First-principles data

According to scalar-relativistic PBE0, the W–Os pair (neutral atoms, isolated) (lowest state found, referenced to the free atoms) (remark: not checked against measurements; lacks spin-orbit coupling, which matters here) has an interaction energy (1.1 Å apart) of 164.1 eV, an interaction energy (1.2 Å apart) of 97.45 eV, an interaction energy (1.3 Å apart) of 56.72 eV, an interaction energy (1.4 Å apart) of 31.46 eV, an interaction energy (1.5 Å apart) of 16.08 eV and an interaction energy (1.6 Å apart) of 6.843 eV.

According to r²SCAN+rVV10, the reaction [C4H10O3P]* + Ru(dmbd)(CO)3 → [C4H10O3P]Ru(dmbd)(CO)2* + CO (Ru(dmbd)(CO)3 = tricarbonyl(2,3-dimethylbutadiene)ruthenium) at a full inhibitor layer of butylphosphonic acid (bound by BuPO3H2 + OH* → PC4H10O3* + H2O; 3.4 per nm²), less one molecule per cell, on amorphous SiO₂ with 4.1×10¹⁴ OH/cm² (1.45 nm² supercell) (remark: an unconfirmed saddle; one patch of a glass that a learned potential made; the reference layer relaxed to a lower form; the slab has a lower form) has a Bader charge of the reacting O atom at the transition state of -1.52 e, a Bader charge of the reacting Ru atom at the transition state of 0.88 e and a Bader charge of the reacting C atom at the transition state of 1.09 e.

At the B2GP-PLYP-D3(BJ)//ωB97X-D3(BJ) level, the gas-phase ion-pair process e⁻ + HfCl(OH) → HfCl⁺ + OH⁻ + e⁻ (remark: not checked against measurements; the spin-orbit correction may lower a closed shell slightly too much) shows a thermochemical threshold energy at 0 K of 11.07 eV.

At the RPBE//rev-vdW-DF2 level, Ru(cyclo[C(CH2CH3)CCHCHCH])(dmpd) adsorbed on Ru(10-15) (dmpd: 2,4-dimethylpentadienyl) (remark: the same calculation in rev-vdW-DF2 missed its lab check) shows a formation energy (against Ru(s), CH4(g) and H2(g)) of 14.33 eV.

According to DD-PBE0, fluorine incorporated in place of oxygen in the amorphous InGaZnO₄ network (O site originally coordinated by Ga (1.81 Å), Zn (2.00 Å) and In (2.10 Å)) (remark: a learned potential made the glass; not checked against measurements; one site in one model) has a reaction energy of filling the O vacancy (negative if favourable) (from ½F2, charge 0 when empty and +1 when filled, Fermi level at the conduction band minimum) of -3.85 eV and a reaction energy of filling the O vacancy (negative if favourable) (from ½F2, charge +2 when empty and +1 when filled, Fermi level at the conduction band minimum) of -4.63 eV.

At the HSE06 on r²SCAN+rVV10 geometries level, perovskite CaTiO₃:Hf (6 Hf_Ti per 8 f.u.) (single SQS, relaxed to zero stress) (remark: not checked against measurements) shows an energy relative to 0.25 perovskite CaTiO3 + 0.75 perovskite CaHfO3 of 51.4 meV per formula unit.

According to r²SCAN+rVV10, an O vacancy near the interface of amorphous HfO2 on amorphous In2O3 (1.0 Å into the amorphous HfO2 from interface 1, total charge 0, reaction: the O vacancy + H2 → 2 H on its cations) (remark: one path at one site in one model; an end point may not be fully relaxed; may include a change elsewhere in the stack; more than one step, with one saddle converged; the path dips below its end; not checked against measurements) has a reverse barrier of 1.28 eV.

At the r²SCAN+rVV10 level, an isolated AlN(10-10) slab of 6 cation planes built from the P6_3mc wurtzite phase (3 adsorbed HF per face in a 2×1 cell (31 Å²)) (remark: not checked against measurements) shows a mean Bader charge of NH bound to 3 cations (at the surface) of -1.60 e.

At the a collision-limit estimate on CCSD(T)//PBE0-D3(BJ) level, the gas-phase reaction B(OH) → B + OH (remark: not checked against measurements) shows a log10 of an upper bound on the high-pressure rate constant in s⁻¹ (200 °C) of -54.7, a log10 of an upper bound on the high-pressure rate constant in s⁻¹ (300 °C) of -42.3 and a log10 of an upper bound on the high-pressure rate constant in s⁻¹ (400 °C) of -33.6.

According to r²SCAN+rVV10, a molybdenum adatom on aluminum (110) (remark: the adatom is metastable, as it's lower once it enters or rearranges the surface) has a distance to the nearest Al atom (at its lowest site) of 2.47 Å, a height above the clean surface's outermost atom (at its lowest site) of 0.82 Å, a Bader charge (at its lowest site) of -2.61 e and a magnitude of its Hirshfeld spin moment (at its lowest site) of 0.74 μB.

According to DFT-PBEsol, P42/nmc-phase HfO₂ whose cation sites are 12.5% Al and whose O sites are 3.12% vacant, the vacancies compensating the dopant (on a (111) polar-phase template at +2% epitaxial strain, in its own energetically favored orientation, one Hf₂₈Al₄O₆₂ quasirandom configuration) (remark: the same calculation in r2SCAN+rVV10 missed its lab check; the tetragonal cell is distorted, and is tetragonal only on average) has a mean static permittivity (at fixed strain) of 27.9, a static permittivity normal to the film (at fixed strain, with its fourfold axis at about 55° to the film's normal) of 26.1, a lowest principal static permittivity (at fixed strain) of 18.9, a middle principal static permittivity (at fixed strain) of 28.7 and a highest principal static permittivity (at fixed strain) of 36.0.

According to HSE06-D3(BJ)//r²SCAN+rVV10, the reaction Zn(acnac)* + F* → Zn vacancy + ZnF(acnac)(g) (acnac = 4-iminopent-2-en-2-olate) at a top Zn atom (originally bonded to 4 F and 1 O) on fluorinated ZnO(10-10) in the wurtzite structure, 11.9×10¹⁴ F/cm² (1.34 nm² surface cell) (remark: not checked against measurements; the surface is metastable, as it has a lower form) has a desorption energy of the etch product of 2.52 eV.

At the ωB97M-V//ωB97X-D3(BJ) level, gaseous Hf(tBu)(OMe)3 (name: (tert-butyl)trimethoxohafnium) shows a C 2p share of the orbital emptied by vertical ionization of 56 %, a H 1s share of the orbital emptied by vertical ionization of 17 %, a Hf 5d share of the orbital emptied by vertical ionization of 13 %, a Hf 6s share of the orbital emptied by vertical ionization of 5 % and a root-mean-square radius of the orbital emptied by vertical ionization of 1.8 Å.

At the r²SCAN + spin-orbit coupling level, half-Heusler BiMgNi (DFT-r2SCAN optimised crystal structure) shows a ballistic conductance per area (across the (001) plane) of 0.561 ×10¹⁵ S/m², a ballistic conductance per area (across the (110) plane) of 0.582 ×10¹⁵ S/m² and a ballistic conductance per area (across the (111) plane) of 0.617 ×10¹⁵ S/m².

According to LAK, Cd₂Hg [I4/mmm] (DFT-r2SCAN optimised crystal structure) has a mean Fermi velocity of 14.0 ×10⁵ m/s.

At the PBE0-D3(BJ)//ωB97X-D3(BJ) level, Cl atom loss from gaseous AgCl(CO) to form Ag(CO) (remark: not checked against measurements) shows a bond dissociation energy at 0 K of 4.18 eV.

According to optB88-vdW//r²SCAN+rVV10, 1,2-ethanedithiol adsorbed on clean tungsten (110) surface (1.13 nm² supercell) (remark: not checked against measurements) has a molecular adsorption energy (negative if bound) of -2.54 eV.

At the DD-PBE0 on HSE06 geometries level, the Hᵢ–Cl_{O} center in alpha-Al₂O₃ (charge +1, spin 1/2, about C1 symmetry, nucleus: H with 2 Al at 1.83 to 1.93 Å and 6 O at 2.00 to 2.09 Å, part of the defect and with the most spin) (remark: this charge is never the stable one) shows an isotropic ¹H hyperfine coupling a of 1417 MHz, an axial ¹H hyperfine coupling b (A∥ = a + 2b) of 9.63 MHz and a net spin on the atom (in its Voronoi cell) of 0.653 electrons.

According to PBEsol on HSE06 geometries, the point defect Fe_{Si} in sinoite (N₂OSi₂) (charge -1, spin 5/2, about C1 symmetry, nucleus: N with 2 Si at 1.67 to 1.68 Å and 1 Fe at 1.91 Å, 1.91 Å from the atom with the most spin) has an isotropic ¹⁴N hyperfine coupling a of 5.06 MHz, an axial ¹⁴N hyperfine coupling b (A∥ = a + 2b) of 0.76 MHz, a quadrupole coupling eQVzz/h of ¹⁴N of -1.09 MHz and a net spin on the atom (in its Voronoi cell) of 0.212 electrons.

According to DFT-PBEsol, the band of the scissor of SiH2 bonded to C and Si (one mode per cell) at the reacting site after the step SiH3CH3(g) → SiH2CH3* + H* (at an adatom and the nearest rest atom (bare Si and bare Si)) on clean Si(111)-2×2 with adatoms (1.5 nm² cell) (remark: not checked against measurements; the product may have lower forms) has an infrared intensity (per cell, field normal to the surface) of 0.8 km/mol.

According to DFT (r2SCAN), interstitial Mg in anatase TiO2 [I41/amd] (in the lowest form on its migration path) (remark: not checked against measurements) has a relaxation volume (charge +2, Fermi level at the valence band top) of 7.3 Å³ and a relaxation volume (charge +2, Fermi level at the conduction band bottom) of 6.2 Å³.

According to r²SCAN ΔSCF on HSE06 geometries, a Hf atom (bonded to 7 O at 2.04 to 2.25 Å; 6.2 Å into the monoclinic HfO2 from the interface) in a stack of monoclinic HfO2(001) on amorphous SiO2 (remark: atoms' shifts narrowly missed their lab check; one small model of the interface; the frozen core made Hf's shifts 21% too large in test molecules) has a core-level Hf 4f binding-energy shift (relative to the mean line inside the monoclinic HfO2) of 0.06 eV.

At the rev-vdW-DF2 level, an ordered monolayer of the thiol C18H38S (R-SH → RS* + ½ H2, R = octadecyl) on bare Rh(111) (4.6 molecules per nm², 2 per cell) (remark: not checked against measurements) shows a reaction energy per molecule (from the uncoated surface and the gas, negative if favourable) of -3.42 eV, a reaction energy per area (from the uncoated surface and the gas, negative if favourable) of -15.7 eV/nm² and a work function of the uncoated surface of 5.46 eV.

At the DD-PBE0 on HSE06 geometries level, the point defect Nᵢ in wurtzite GaN (charge +2, spin 1/2, about C1 symmetry, nucleus: Ga with 4 N at 1.87 to 2.12 Å, 2.12 Å from the atom with the most spin) (remark: the isotropic part lacks core polarization) shows an isotropic ⁶⁹Ga hyperfine coupling a of -6.26 MHz and an axial ⁶⁹Ga hyperfine coupling b (A∥ = a + 2b) of 2.17 MHz.

At the rev-vdW-DF2 level, bond cleavage in adsorbed SiClN(C(CH₃)(NCH(CH₃)₂))(CH(CH₃)₂) yielding the adsorbates SiN(C(CH₃)(NCH(CH₃)₂))(CH(CH₃)₂) and Cl on NiSi(111) with mixed Ni/Si termination shows a Si-Cl distance in the transition state (breaking bond) of 2.40 Å, a magnitude of the transition state's imaginary frequency (rigid slab) of 94 cm-1, a net Bader charge on the adsorbate in the transition state of -1.50 e and a zero-point correction to the forward barrier of -0.04 eV.

At the LAK on r²SCAN geometries level, a Ga atom (bonded to 4 O; 3.16 Å from the defect) at an O vacancy (charge +2; the missing O was bonded to 2 Ga and 1 Zn; nearest metals Ga at 2.1 Å, Zn at 2.4 Å, Zn at 3.1 Å, Ga at 3.2 Å and Zn at 3.5 Å) in In-Ga-Zn oxide (amorphous, 1:1:2 metal atomic ratio) (remark: such values missed their lab check; a learned potential made the glass; the sign means little, as η is near 1) shows a quadrupole coupling C_Q of ⁷¹Ga of 19.5 MHz.

At the CCSD(T)//ωB97X-D3(BJ) level, electron-impact dissociative attachment of MoOCl₃ gas forming MoCl₃ and O⁻ (remark: not checked against measurements; some of this molecule's thresholds have a large triples correction) shows a thermochemical threshold energy at 0 K of 4.75 eV.

According to optB88-vdW//rev-vdW-DF2, the reaction acac* + NH3* → Hacac* + NH2* on Mo(321) (Hacac: acetylacetone (enol), acac: acetylacetonate) (remark: the same calculation in rev-vdW-DF2 missed its lab check) has an activation barrier from the separately adsorbed reactants of 0.89 eV.

According to HSE06 + Boltzmann transport with a constant relaxation time, GaHf₂Sb₃ [P-4m2] (DFT-r2SCAN optimised crystal structure) (remark: the same calculation in r2SCAN missed its lab check on Hall coefficients for a constant mean free path; the mean Hall coefficient's sign depends on the scattering that is assumed; so anisotropic that a polycrystal's value can lie far from the mean) has an ordinary weak-field Hall coefficient at 295 K (negative if electron-like) (field along a) of -4.60 ×10⁻¹⁰ m³/C, an ordinary weak-field Hall coefficient at 295 K (negative if electron-like) (field along c) of -0.630 ×10⁻¹⁰ m³/C and an ordinary weak-field Hall coefficient at 295 K (negative if electron-like) (averaged over directions) of -3.27 ×10⁻¹⁰ m³/C.

At the optB88-vdW//rev-vdW-DF2 level, AlH₃(N(CH₃)₃) on the Al/Co termination of CoAl(110) (remark: the same calculation in rev-vdW-DF2 missed its lab check on binding energies) shows a harmonic free energy of adsorption at 10 Pa (200 °C) of -1.99 eV, a harmonic free energy of adsorption at 10 Pa (300 °C) of -1.73 eV and a harmonic free energy of adsorption at 10 Pa (400 °C) of -1.47 eV.

At the transition-state theory on r²SCAN+rVV10 level, MoO2Cl2 adsorbed on a full inhibitor layer of (dimethylamino)trimethylsilane (bound by SiMe3(NMe2) → SiC5H14N* + ½ H2; 1.8 per nm²), less one molecule per cell, on clean platinum (111) surface (10 Pa gas pressure, 1.67 nm² cell) (remark: not checked against measurements; with estimated vibrations) shows a log10 of the equilibrium fractional coverage by the intact molecule, ignoring reactions (400 °C) of -1.5.

At the optB88-vdW//rev-vdW-DF2 level, the decomposition of surface-bound CH₃N to surface-bound CH₂N and hydrogen adatom on Ir(111) (remark: not checked against measurements) shows a reaction energy (each species adsorbed separately) of 0.24 eV.